Computed values

As_S-doped HfS$_2$ (P-3m1) at 2.08% site fraction, 6.2×10²⁰ As/cm³ (bulk layered material, ordered neutral dopants, lattice constants fixed at pristine r2SCAN+rVV10 values, SOC neglected) was studied in HSE06 on r²SCAN+rVV10 geometries (remark: not checked against measurements), where its doping-induced conduction band edge shift (aligned at the host cores) equals 0.016 eV, its unfolded weight at the conduction band edge E$_c$ equals 99 %, its proportion of the CBM wavefunction residing on As equals 0.3 % and its conduction-band-edge spin splitting ΔE$_c$ (minority − majority) equals 0.012 eV.